Computed values

Ca₄K₂RbCsP₄ (I4mm, #107) by r²SCAN → directionally averaged hole effective mass (harmonic mean) 0.975 m_0
LiBSe₂ (I-42d, #122), -1% uniaxial strain along [001] by r²SCAN → directionally averaged hole effective mass (harmonic mean) 0.389 m_0, median optical transition energy 6.386 eV, total energy per atom referenced to zero strain 0.262 meV atom⁻¹, σ (uniaxial, tension positive) -0.426 GPa
C₄H₅F₂NO₂ (P2₁/c, #14) by rVV10 (remark: doubtful) → directionally averaged hole effective mass (harmonic mean) 8.150 m_0
HgZn₄SeTe₄ (P1, #1), +2.4% biaxial strain in the (001) plane by vdW-DF-cx → directionally averaged hole effective mass (harmonic mean) 0.135 m_0
CO₂ (P6₂22, #180) by TASK (remark: doubtful) → directionally averaged hole effective mass (harmonic mean) 1.786 m_0
NiO (R-3m, #166), -0.75% uniaxial strain along [1-100] by PBEsol+SOC (remark: doubtful) → directionally averaged hole effective mass (harmonic mean) 0.909 m_0; vs measured: unstrained NiO (rocksalt, Fm-3m): hole mass = 6 m_e
Mo₂TiS₈ (P-3m1, #164) by rev-vdW-DF2 (remark: doubtful: the gap is so narrow that the bands may be inverted) → directionally averaged hole effective mass (harmonic mean) 0.651 m_0
ScO2 (C2/m), -2.4% biaxial strain in the (001) plane by HSE (remark: doubtful) → directionally averaged hole effective mass (harmonic mean) 2.205 m_0
CuLuBaS₂Se (Cmcm, #63) by r²SCAN → directionally averaged hole effective mass (harmonic mean) 0.630 m_0
LiH₃NBr (P2₁, #4), on the lattice of LiH3NI by r2SCAN+D3(BJ) → directionally averaged hole effective mass (harmonic mean) 2.059 m_0
W₂AlNaO₈ (P-3m1, #164) by AM05 (remark: doubtful) → directionally averaged hole effective mass (harmonic mean) 2.411 m_0
C₁₃H₁₁Br₂N₂Sb (Cm, #8), +0.8% biaxial strain in the (001) plane by r²SCAN (remark: doubtful) → directionally averaged hole effective mass (harmonic mean) 5.703 m_0
AlCaCl₅ (C2/c, #15), on the lattice of CaTiCl5 by r²SCAN → directionally averaged hole effective mass (harmonic mean) 2.081 m_0
BeTe (F-43m), +1.2% uniaxial strain along [110] by r²SCAN → directionally averaged hole effective mass (harmonic mean) 0.293 m_0, total energy per atom referenced to zero strain 1.066 meV atom⁻¹, σ (uniaxial, tension positive) 1.244 GPa
W2Mo2SeTe7 (P3m1), -1% uniaxial strain along [1-100] by HSE (remark: doubtful) → directionally averaged hole effective mass (harmonic mean) 1.426 m_0
Ca2MnO3 (Immm), +3.6% uniaxial strain along [010], other dimensions held by GGA-PBEsol (remark: doubtful) → directionally averaged hole effective mass (harmonic mean) 5.387 m_0
MgCa₅Te₅S (Cm, #8), -1.5% biaxial strain in the (100) plane by r²SCAN → directionally averaged hole effective mass (harmonic mean) 0.416 m_0, total energy per atom referenced to zero strain 3.590 meV atom⁻¹, mean biaxial stress (tension positive) -1.262 GPa
SnGe₃Se₃Te (Pm, #6), +3.38% shear strain between [010] and [100] by rev-vdW-DF2 → directionally averaged hole effective mass (harmonic mean) 0.348 m_0, total energy per atom referenced to zero strain 3.253 meV atom⁻¹, shear stress τ 1.188 GPa
C₂H₆Zn (P2₁/c, #14), at 6 GPa by LDA → directionally averaged hole effective mass (harmonic mean) 1.442 m_0
NaHg2GaS4 (Ama2) by BEEF-vdW (remark: doubtful) → directionally averaged hole effective mass (harmonic mean) 0.525 m_0
A-type La₂O₃, +3% shear strain between [1-100] and [0001] by GGA-PBEsol (remark: doubtful) → directionally averaged hole effective mass (harmonic mean) 1.508 m_0
TiMg₆O₈ (Fm-3m, #225), +2% uniaxial strain along [001] by LDA → directionally averaged hole effective mass (harmonic mean) 1.800 m_0, total energy per atom referenced to zero strain 2.459 meV atom⁻¹, σ (uniaxial, tension positive) 4.207 GPa
C₂H₉N₄O₄As (Cc, #9), on the lattice of C2H9N4O4P by rVV10 (remark: doubtful) → directionally averaged hole effective mass (harmonic mean) 4.091 m_0
Ag3GeF7 (R3m), -1.5% uniaxial strain along [11-20] by GGA-PBEsol (remark: doubtful) → directionally averaged hole effective mass (harmonic mean) 4.565 m_0
SnCaO₃ (P4/mbm, #127), on the lattice of CaZrO3 by LDA → directionally averaged hole effective mass (harmonic mean) 0.990 m_0
SiBr3 (R-3) by vdW-DF2 → directionally averaged hole effective mass (harmonic mean) 1.758 m_0, Hill-averaged shear modulus G_H 5.35 GPa, E_Hill 13.93 GPa, elastic stiffness coefficient c11 24.20 GPa, elastic stiffness coefficient c12 8.22 GPa
Na₂CsAs (Fm-3m, #225) by PBEsol+D3 → directionally averaged hole effective mass (harmonic mean) 0.202 m_0, Hill-averaged shear modulus G_H 4.16 GPa, E_Hill 11.67 GPa, elastic stiffness coefficient c11 41.81 GPa, elastic stiffness coefficient c12 9.43 GPa
Zn₃CdO₄ (P-4m2, #115) by r2SCAN-L → directionally averaged hole effective mass (harmonic mean) 0.270 m_0
InLiGeSe₄ (I-4, #82) by MS2 → directionally averaged hole effective mass (harmonic mean) 0.500 m_0
BiNa₂LaS₄ (P-1, #2), -1% uniaxial strain along [001] by r²SCAN → directionally averaged hole effective mass (harmonic mean) 0.970 m_0, total energy per atom referenced to zero strain 0.510 meV atom⁻¹, σ (uniaxial, tension positive) -0.639 GPa
Sr₄PBiS (I4mm, #107) by GGA-PBEsol → directionally averaged hole effective mass (harmonic mean) 0.402 m_0
C₂₂H₁₂S₄ (P-1, #2), at 2 GPa by SCC-DFTB+LJ (tight binding) (remark: doubtful) → directionally averaged hole effective mass (harmonic mean) 3.692 m_0